Computed values

r²SCAN+rVV10 run on SnSr2BaCl8 in Pmmm, #47 finished: volume per atom = 28.8 A^3/atom
r²SCAN run on YSc2MgC in P4/mmm finished: volume per atom = 21.3 A^3/atom
r²SCAN run on Sr5MgAg2 in I4/mcm finished: volume per atom = 38.4 A^3/atom
r²SCAN run on NaRb2BO3 in C2, #5 finished: volume per atom = 17.0 A^3/atom
r²SCAN run on Ti6CrCo5 in Cmmm finished: volume per atom = 13.3 A^3/atom
r²SCAN+U run on TiCoF6 in R-3, #148 finished: volume per atom = 13.1 A^3/atom
r²SCAN+rVV10 run on Ba4ZnIn in P4/mmm finished: volume per atom = 44.9 A^3/atom
r²SCAN+U+rVV10 run on Co2PbCsCl8 in R-3, #148 finished: volume per atom = 27.6 A^3/atom
r²SCAN run on SnNi3Sb5 in P2/m, #10 finished: volume per atom = 21.0 A^3/atom
r²SCAN run on Hf2RhGe2 in C2/m finished: volume per atom = 17.2 A^3/atom
r²SCAN+rVV10 run on PtBa6P2 in C2/m, #12 finished: volume per atom = 48.1 A^3/atom
r²SCAN run on Nb10Ti in C2/m, #12 finished: volume per atom = 17.9 A^3/atom
r²SCAN+rVV10 run on Cu2NaSbCl6 in R-3, #148 finished: volume per atom = 23.7 A^3/atom
r²SCAN run on LaSc2Ag2 in P4/mbm finished: volume per atom = 24.0 A^3/atom
r²SCAN run on Ti5InAl4 in P4/mmm finished: volume per atom = 16.6 A^3/atom
r²SCAN run on PtCa2Si2 in C2/m, #12 finished: volume per atom = 20.8 A^3/atom
r²SCAN run on Ag5LaBa2O6 in C2/m, #12 finished: volume per atom = 17.0 A^3/atom
r²SCAN+U run on BaLa2CuO5 in I4cm finished: volume per atom = 15.3 A^3/atom
r²SCAN run on Ag2InAsS4 in P1 finished: volume per atom = 21.0 A^3/atom
r²SCAN+rVV10 run on UIn2TlBr8 in P2/m, #10 finished: volume per atom = 36.3 A^3/atom
r²SCAN run on La2Ir4Sn3Ge in P-4m2 finished: volume per atom = 21.2 A^3/atom
r²SCAN+rVV10 run on Ba2CaSn2Sb4 in C2/m finished: volume per atom = 33.8 A^3/atom
r²SCAN run on Y2Ni4PtGe3 in P-4m2 finished: volume per atom = 15.9 A^3/atom
r²SCAN run on Ba2ZnF6 in Cmce finished: volume per atom = 15.1 A^3/atom